DFT results

CuPt-ordered InAlP₂ was studied in HSE06 (remark: doubtful: it includes the strain energy of another functional's geometry), where its energy relative to the P3m1 ordering with 17% unlike pairs equals -4.154 meV/atom.

Within PBE+D3(BJ), ReSSe [P6̄m2] is found to have a frequency of the lowest Γ-point optical mode (negative values denote imaginary frequencies) of 29.65 cm-1.

Within PW91, galena (PbS) [Fm3̄m] (+1.6% uniaxial deformation along [001]) is found to have a calculated E_g^dir of 0.462 eV. Measurements on unstrained PbS (rocksalt, Fm-3m) find a smallest direct gap of 0.41 eV (300 K).

CdHgSeTe [R3m] was studied in Stillinger-Weber (force field), where its frequency of the lowest Γ-point optical mode (negative values denote imaginary frequencies) equals 52.10 cm-1.

Within PBE, Al₃AsSb₂ [P3m1] ((112̄0)-plane biaxial strain: +1.5%) is found to have a calculated band gap of 0.18 eV.

Within GFN1-xTB (tight binding), WMoS₂Se₂ [P3m1] ((0001) in-plane biaxial strain of +3%, no out-of-plane cell relaxation) is found to have a strain energy per atom of 19.17 meV/atom and a direction-averaged in-plane stress σ_ip (positive for tension) of 5.290 GPa.

Cu3Au-type ScPt₃ was studied in CHGNet 0.3.0 (machine-learned potential) (remark: without LO-TO splitting), where its maximum zone-center phonon frequency (no LO-TO splitting) equals 183 cm-1.

ScBiO₂S [I4mm] was studied in PBEsol, where its electron effective mass m* equals 0.51 m_e.